First-principles data

aqueous Si(OH)F2-OSiH3 + H2O2 reaction (Si–O cleaved, etchant O–O bond preserved, SiO2 cluster model), associative pathway, 3 additional explicit waters, etchant concentration 1 mol/L; ωB97M-V/SMD//B3LYP-D4 (remark: this method missed its lab check); Gibbs free energy of the product complex relative to the separated reactants at 25 °C 52.1 kJ mol⁻¹
SiGe (F-43m), recoiling Si atom, 4-fold coordinated by Ge, 144 atoms in the cell, 0 K, knock-on direction ≈3° from [111] and 3° from an outward bond vector, Ge atom 2.4 Å ahead and 0.1 Å off that line; r2SCAN molecular dynamics (remark: not checked against measurements; from the kinematics of one head-on collision with a free atom); kinematic threshold energy Eth of incident Xe ions for any lasting lattice damage 25.8 eV; E_min of electrons to transfer Ed (any surviving defect) 165 keV
W(110) with a terrace F coverage of 0.9 nm⁻², etch step *WF4 + *F → WF5(g) (the W is an adatom, and takes F from the terrace), 1.13 nm^2 surface supercell; r2SCAN+rVV10 (remark: the open-shell product is less sure); zero-point vibrational energy correction to the reaction energy, final state the separated products -0.03 eV
bare Rh(111), N atom (bonded to 2 C and Zr) of intact adsorbed Zr(NMe2)4, coverage 1.01 per nm²; RPBE ΔSCF on r2SCAN+rVV10 geometries (remark: its lab check passed, but had no case like this; the hole is probably overscreened in this small cell; a charge-transfer final state, so the main line may lie higher); BE(N 1s) relative to the Fermi edge with single-line experimental calibration 397.81 eV
CoSi2(111) without adsorbates, its outer trilayer consisting of one Co plane between two Si planes, surface Si atom (bonded to 3 Co and 2 Si, and to In of the adsorbate; level with the adsorbate-free surface's top heavy atom; one of 2 alike) beside reacted InCl3 (split into Cl2In (on Co and Si) and Cl (on Co and Si)), surface concentration Γ = 0.91 nm⁻²; r2SCAN on r2SCAN+rVV10 geometries (remark: other products may be lower); Bader charge on Si in the ground state 0.37 e; Si Bader charge (core-hole state, incl. hole charge) -0.49 e
CuAl2 (copper dialuminide) (I4/mcm), Ta_Al; optB86b-vdW on r2SCAN geometries (remark: not checked against measurements); E_sol(Ta), μ_Ta = E_bulk(Ta), μ_Al = E_bulk(Al) 0.55 eV
hydroxylated monoclinic HfO2(-111), with 2.3 terminal OH and 2.3 bridging OH per nm², surface O atom (bonded to 3 Hf, and to Zr of the adsorbate; 1.1 Å below the adsorbate-free surface's top heavy atom) beside intact adsorbed Zr(NMe2)4, coverage 0.76 per nm²; r2SCAN+rVV10 (remark: at best metastable, as a reacted form is lower); min. O-Hf bond distance 2.19 Å; d_max(O–Hf) 2.29 Å; bond length between surface O and adsorbate Zr 2.27 Å
bare TiN(100), reaction Ru(chd)(CO)3 → C9H7O3Ru* + H* (by C-H scission, on the surface's metal atoms; Ru(chd)(CO)3 = tricarbonyl(1,3-cyclohexadiene)ruthenium) at a full inhibitor layer of butanal (bound by butanal → C4H7O* + ½ H2; 5.6 per nm²), less one molecule per cell,, 1.78 nm² cell, gas at 10 Pa; transition-state theory on optB88-vdW//r2SCAN+rVV10 (remark: not checked against measurements; its electronic state is in doubt; with estimated vibrations); Arrhenius activation energy for reaction from the adsorbed state (250 °C) 2.04 eV; log10(k/s⁻¹) from the adsorbed state at 250 °C -7.3; log10 of the reactive sticking coefficient at 250 °C -19.1
Pd at the Σ9 (114)[1-10] symmetric tilt grain boundary in bcc Mo, substituting for Mo 1.9 Å from the boundary plane, one solute atom per 0.84 nm²; DFT (r2SCAN) (remark: this method missed its lab check); dopant or impurity segregation energy, bulk Mo substitutional site as zero (negative if trapped) -0.72 eV
a-In–Ga–Zn–O with cation ratio In:Ga:Zn = 3:1:2, O atom (bonded to 3 In and 1 Zn at 2.14 to 2.21 Å), pristine structure from quench run 1; r2SCAN with semicore states (remark: such values missed their lab check; a learned potential made the glass); electric quadrupole coupling constant C_Q of the O-17 nucleus 3.49 MHz
MoSi2 (moly disilicide) (I4/mmm), C11b structure, (010)[100] shear, all other stress components relaxed; DFT (PBEsol) (remark: the same calculation in r2SCAN missed its lab check; in r2SCAN an instability sets in before the peak); ideal shear strength τ_max (first peak of true stress vs. strain) 35.3 GPa
polar orthorhombic (Pca21) Hf0.75Zr0.25O2 with uncompensated vacancies on 1.56% of the O sites, stress-free, one quasi-random Hf24Zr8O63 cell, single domain, axis 1 the long one and 3 along the polarization as counted from fluorite; r2SCAN+rVV10 (remark: not checked against measurements); piezoelectric coefficient d33 -2.9 pm/V; piezoelectric coefficient d31 -2.2 pm/V; piezoelectric coefficient d32 -2.0 pm/V; piezoelectric coefficient d15 -2.3 pm/V; piezoelectric coefficient d24 6.9 pm/V; piezoelectric strain coefficient d33,f of a laterally clamped film, along c -4.25 pm/V
gaseous [AgBr]2; PBE0-D3(BJ); distance from the central Ag to the ligand Br atom 2.596 Å; intrinsic atomic orbital partial charge on the central silver 0.59 e; net atomic charge of the central silver atom by Bader partitioning 0.50 e; interatomic distance between the two central atoms 2.785 Å
aqueous cleavage of the Ge-O bond of GeH(GeH3)2-OH (a cluster model of germanium) by HF2⁻, associative pathway, 3 additional explicit waters, etchant concentration 1 mol/L; LC-ωPBE-D3(BJ)/SMD//B3LYP-D4 (remark: this method missed its lab check); Gibbs free energy barrier at 25 °C (largest rise from the reactants or any preceding minimum) 50.5 kJ mol⁻¹; base-10 logarithm of the per-bond Eyring rate in s⁻¹ at 25 °C and an etchant concentration of 1 mol L⁻¹ 4.0
gas-phase reaction CHBr3 → CBr3 + H; a collision-limit estimate on ωB97M-V//PBE0-D3(BJ) (remark: not checked against measurements); log10 of the upper limit to the high-pressure-limit rate constant (s⁻¹) at 200 °C -26.4; log10 of the upper limit to the high-pressure-limit rate constant (s⁻¹) at 300 °C -18.8; log10 of the upper limit to the high-pressure-limit rate constant (s⁻¹) at 400 °C -13.5
ligand redistribution HfI4(g) + AlH(CH3)2(g) → HfHI3(g) + Al(CH3)2I(g); ωB97M-V//ωB97X-D3(BJ) (remark: not checked against measurements); enthalpy of reaction at 298 K 24.2 kJ mol⁻¹; Gibbs free energy of reaction at 100 °C and 1 bar 15.3 kJ mol⁻¹; Gibbs free energy of reaction at 200 °C and 1 bar 12.2 kJ mol⁻¹; Gibbs free energy of reaction at 300 °C and 1 bar 9.0 kJ mol⁻¹; Gibbs free energy of reaction at 400 °C and 1 bar 5.8 kJ mol⁻¹
hexafluorobutadiene adsorbed on bare NiSi(010), in the setting Pnma, whose b is the shortest axis, molecularly adsorbed at 0.89 per nm²; r2SCAN+rVV10 (remark: the thin slab distorts; the surface is metastable, as it has a lower form; at best metastable, as a reacted form is lower in r2SCAN+rVV10); energy cost of deforming the surface to its adsorbed geometry 0.11 eV; adsorbate contribution to the deformation energy 3.36 eV; interaction energy of the deformed adsorbate and surface -6.22 eV; change in nonlocal dispersion energy on adsorption -0.52 eV
Nb(110) with a terrace Cl coverage of 0.8 nm⁻², etch step *NbCl + *Cl → NbCl2(g) (the Nb is an adatom, and takes Cl from the terrace), 1.23 nm^2 surface supercell; r2SCAN+rVV10; niobium-chlorine distance in the transition-state geometry, for the bond that forms 3.47 Å; r‡(Nb-Cl), shorter of two cleaved bonds 2.53 Å; Nb-Cl distance at the transition state, a bond that the reaction breaks, longer of two 3.52 Å; lower bound on the imaginary-mode wavenumber of the transition state 94 cm-1
Al2O3 in non-crystalline form, one Ar atom, static structure, most stable location in one simulation box, center-to-nearest-atom distance in undisturbed glass: 2.31 Å, shortest contact: Ar···O 2.54 Å; r2SCAN+rVV10 (remark: a learned potential made the glass); maximum guest harmonic frequency in the frozen-host approximation 250 cm-1; 2nd highest guest harmonic frequency in the frozen-host approximation 170 cm-1; 3rd highest harmonic frequency from the guest-only partial Hessian 90 cm-1
Ni2Si (dinickel silicide) (Pnma), (102) slab, outer planes as cut: Ni/Ni2/Ni/Ni at depths of 0.0/0.5/0.7/0.8 Å, axes: 5.0 × 3.7 × 7.0 Å; optB88-vdW//rev-vdW-DF2 (remark: not checked against measurements); γ_surf (at mid-range chemical potentials) 2.58 J m-2
InGaZnO4 (indium gallium zinc oxide) (P2/m), diffusion of interstitial lithium, with its cations ordered, path: the lowest for long-range travel along one line, charge +1; DFT (r2SCAN) (remark: not checked against measurements); migration barrier Em 0.33 eV
TiO2 bulk phase (I41/amd), etch reaction TiO2(s) + 4 Hhfac(g) → Ti(hfac)4(g) + 2 H2O(g); HSE06-D3(BJ)//r2SCAN+rVV10 (remark: only r2SCAN+rVV10 has a lab check's verdict); total reaction energy per atom removed 0.63 eV
F dopant at the O site of amorphous In-Ga-O with cation ratio In:Ga = 3:1, EF = CBM, chemical-potential references ½F2, ½O2; DD-PBE0 (remark: a learned potential made the glass; not checked against measurements; some sites trap no further electrons); std. dev. of formation energy over sites, q = +1 0.40 eV
polar orthorhombic (Pca21) Hf0.5Zr0.5O2 with Gd on 3.12% of the cation sites and F on 1.56% of the anion sites, 0 GPa, Zr16Hf15GdO63F quasirandom supercell, single configuration, single domain, 1-axis on the long axis, 3-axis on the polarization vector as defined from cubic fluorite; DFT (LDA) (remark: not checked against measurements); elastic stiffness constant C44 89 GPa; elastic stiffness constant C55 94 GPa; elastic stiffness constant C66 132 GPa